formula  case  theory  remark  ΔEB(Zn 1s, initial state) with respect to the pristine-film Zn average [eV]  Zn 1s binding energy shift without final-state effects, relative to the same atom in the absence of the defect [eV]
low-density amorphous InGaZnO4 (5.53 g/cm³)  Zn atom (bonded to 4 O; 3.87 Å from the defect) at an O vacancy holding two H (charge +2; as one H on metal and a hydroxyl; the missing O was bonded to 4 In; nearest metals In at 2.3 Å, In at 2.3 Å, In at 2.3 Å, In at 2.6 Å and Ga at 3.6 Å)  r2SCAN meta-GGA  not checked against measurements; a learned potential made the glass; without the cell's charged background, about 0.2 eV higher per unit of positive charge; with the core hole its sign may differ  0.59  0.19